Calculated properties

DFT (r2SCAN) predicts that Fe₅MnRh₆ (Cmmm, no. 65) has a V_zz(Mn) of -0.11 ×10²¹ V/m², an asymmetry parameter of the electric field gradient at Mn of 0.35, a magnitude of C_Q(Mn) of 0.863 MHz and a highest nuclear quadrupole resonance frequency of manganese of 0.253 MHz.
DFT (r2SCAN) gives GaIn₂Pd₄Y (R3̄m, no. 166) a V_zz(Y) of -2.38 ×10²¹ V/m², an asymmetry parameter of the electric field gradient at Y of 0.00, a V_zz(In) of 6.89 ×10²¹ V/m², an asymmetry parameter of the electric field gradient at In of 0.00, a magnitude of C_Q(In) of 129 MHz and a highest nuclear quadrupole resonance frequency of indium of 21.4 MHz.
r2SCAN+rVV10 gives Cl₄GaNa (P2₁2₁2₁, no. 19) a V_zz(Na) of -0.47 ×10²¹ V/m², an asymmetry parameter of the electric field gradient at Na of 0.14, a magnitude of C_Q(Na) of 1.17 MHz, a highest nuclear quadrupole resonance frequency of sodium of 0.587 MHz, a V_zz(Ga) of 1.25 ×10²¹ V/m² and an asymmetry parameter of the electric field gradient at Ga of 0.49.
DFT (r2SCAN) predicts that FeNb₄Si (I422, no. 97) has a V_zz(Si) of 1.02 ×10²¹ V/m² and an asymmetry parameter of the electric field gradient at Si of 0.00.